Simulation summary

BaF<sub>6</sub>Ir [#166]; HSE06 hybrid DFT; theoretical direct band gap: 2.15 eV
Br<sub>4</sub>I<sub>2</sub>Rb<sub>2</sub>Ta [#69]; HSE06 hybrid DFT; theoretical direct band gap: 1.20 eV